First-principles data

Formula; Symmetry; Case; Functional; Result
Ti3Al2O; P4132; -; fully quasi-harmonic phonons in HSE06 (with r2SCAN's k-mesh correction); αV/3 (300 K, full QHA, HSE06) 9.0 ppm/K
Tb4N3; I4/mmm; -; DFT (r2SCAN); "clean-limit coherence length (r2SCAN) 5589 nm; λL (clean limit, r2SCAN) 61 nm; electron–phonon coupling constant times mean square phonon energy in r2SCAN 383 meV²; logarithmic average phonon frequency ω_log in r2SCAN 25.5 meV; defect-free depairing current density jdp 0.48 MA/cm²"
ScZr4N(20-1); C2/c; -; DFT (r2SCAN); surface energy σ 1.9 J/m²
Er2SiO5; P21/c; -; DFT (r2SCAN); bulk modulus B 148 GPa
BaGa4O7; C2/c; temperature: 300; Boltzmann equation in r2SCAN; "Tr(κL)/3 (r2SCAN, T = 300 K) 4.68 W/m·K; worst-direction phonon thermal conductivity kph at 300 K (Boltzmann transport, r2SCAN) 3.87 W/m·K; lattice thermal conductivity anisotropy ratio κ_max/κ_min at 300 K (BTE, r2SCAN) 1.62; average phonon broadening relative to mode frequency at 300 K from the BTE with the r2SCAN functional 1.90 %; proportion of κL due to wave-like phonon tunnelling at 300 K (Boltzmann equation, r2SCAN) 8.23 %"
Zn2Ge2As3P; C2; -; hybrid DFT (HSE06); calculated direct band gap 1.43 eV
Dy3Ni7Be2; R-3m; -; DFT (r2SCAN); e-ph-limited resistivity at 300 K, minimised over current direction 14.63 μΩ cm
hexagonal gadolinium indate; -; -; DFT (r2SCAN); "G 62 GPa; Young's modulus 163 GPa"